DFT (r2SCAN) gives TiNb3 in Fm-3m a density of states within about 0.4 eV of the Fermi energy of 1.594 states/eV per atom.
hybrid DFT (HSE06) predicts that Ta substituting for Hf in Mg2Hf2Pt3 in R-3m (1 in 8) has a density of states within about 0.4 eV of the Fermi energy of 0.378 states/eV per atom.
DFT (PBEsol) predicts that TiV2WSi2 in Pm has a density of states within about 0.4 eV of the Fermi energy of 0.716 states/eV per atom, a Voigt–Reuss–Hill shear modulus of 62.93 GPa, a Hill-averaged Young's modulus of 170.4 GPa, a Poisson's ratio (Hill) of 0.354, a longitudinal wave velocity of the polycrystalline aggregate of 5.951 km/s and a vt (polycrystal) of 2.828 km/s.
TM gives a neutral Si vacancy in Co3Si in Pm-3m (32-atom cell) a density of states within about 0.4 eV of the Fermi energy of 1.250 states/eV per atom, a spin polarization near EF of -67.24 % and a maximum site-projected spin moment of 1.430 Bohr magnetons.
rev-vdW-DF2 gives Na substituting for Al in WAl12 in Im-3 (1 in 24) a density of states within about 0.4 eV of the Fermi energy of 0.389 states/eV per atom.
DFT (r2SCAN) gives BiY4Te2S in #74 a density of states within about 0.4 eV of the Fermi energy of 0.468 states/eV per atom.
HISS predicts that Ti_{Zn}⁰ in ZnNbTi2 in #139 (simulation box of 36 atoms) has a density of states within about 0.4 eV of the Fermi energy of 0.677 states/eV per atom.
optB88-vdW gives Ru2Ti3Zr in #123 a density of states within about 0.4 eV of the Fermi energy of 0.779 states/eV per atom.